Calculated properties

binary-encounter-Bethe (BEB) theory on G0W0 levels//ωB97X-D3(BJ) run on gaseous Mn(iPr-amd), name: (N,N'-diisopropylacetamidinato)manganese (remark: not checked against measurements) finished: electron-impact TICS at 8 eV = 0.563 Å², electron-impact TICS at 10 eV = 1.47 Å², electron-impact TICS at 12 eV = 2.57 Å², electron-impact TICS at 15 eV = 5.57 Å², electron-impact TICS at 20 eV = 12.2 Å², electron-impact TICS at 30 eV = 21.7 Å²